When a rhombohedral Y₂PtTe(112̄0) slab (#166) (t_film = 10.2 Å) is calculated with r2SCAN meta-GGA, the electronic density of states near the Fermi level (within about 0.2 eV) is 0.520 states/eV per atom.
When YSc3In2N6 (P-3m1) is calculated with HISS, the computed largest gap near EF is 2.537 eV and the computed E_gap (HOMO-LUMO) is 2.537 eV.
When a neutral Pd vacancy (site 2 of 4) in YPd9In2 (P4/mmm) (24-atom cell) is calculated with r2SCAN meta-GGA, the electronic density of states near the Fermi level (within about 0.4 eV) is 0.574 states/eV per atom.
When a rhombohedral Ni₃Si₄(112̄0) slab (#166) (t_film = 5.4 Å) is calculated with r2SCAN meta-GGA, the electronic density of states near the Fermi level (within about 0.2 eV) is 0.380 states/eV per atom.
We ran r2SCAN meta-GGA on a hexagonal MgCu₃Ga₂(101̄0) slab (#194) (t_film = 3.6 Å) and found that its surface energy γ is 1.3 J/m².
We ran PET-OMat-S (machine-learned potential) on the neutral V_Nb defect in tetragonal ScNb₂Si₂ (#127) (30-atom host supercell, chemical potentials taken from the elemental phases) and found that its E_f is 3.2 eV.
When a tetragonal TiRu₂Al(110) slab (#123) (t_film = 6.4 Å) is calculated with r2SCAN meta-GGA, the electronic density of states near the Fermi level (within about 0.2 eV) is 0.803 states/eV per atom.
We ran HSE06 hybrid DFT on the neutral Ta_W defect (site 3 of 3) in monoclinic TaW₃Mo₂N₆ (#8) (36-atom host supercell, chemical potentials taken from the elemental phases) (remark: doubtful: it includes the strain energy of another functional's geometry) and found that its E_f is -2.7 eV.
We ran DFT-LDA on the C_N defect (6-fold site) in orthorhombic Mg₅ZnN₄ (#59) (1 of 16 replaced) and found that its cell spin magnetic moment is 1 μ_B and its largest on-site spin moment is 0.616 μ_B.
When a neutral Si vacancy (next to 3 Ge, 2 Mo, 2 Si and 3 W) in W2MoGe3Si3 (Cm) (27-atom cell, from the pure elements) is calculated with DFT-LDA (remark: doubtful: it includes the strain energy of another functional's geometry), the E_f is 2.6 eV.
When S substituting for O (3-fold site) in SnSiO4 (Cmmm) (1 in 16) is calculated with MACE-MPA-0+D3(BJ) (machine-learned potential), the substitution energy is 4.4 eV.
We ran r2SCAN+D3(BJ) on the N_S defect in trigonal TiPtSTe₃ (#156) (1 of 4 replaced) and found that its electronic density of states near the Fermi level (within about 0.4 eV) is 0.313 states/eV per atom, its cell spin magnetic moment is 0.000 μ_B and its largest on-site spin moment is 0.000 μ_B.
We ran GGA-PBEsol on cubic YIn₃N₄ (#221) and found that its electronic density of states near the Fermi level (within about 0.4 eV) is 0.225 states/eV per atom.
When monoclinic Mn₆N (#12) is calculated with GGA-PBEsol, the electronic density of states near the Fermi level (within about 0.4 eV) is 1.142 states/eV per atom.
When a trigonal Ni₂Ag₂In₅Bi(112̄0) slab (#156) (t_film = 4.5 Å) is calculated with r2SCAN meta-GGA, the WF is 4.1 eV.
We ran HSE06 hybrid DFT on Sc2Pt5Zn (Pbam) and found that its computed bandgap energy is 0.0 eV.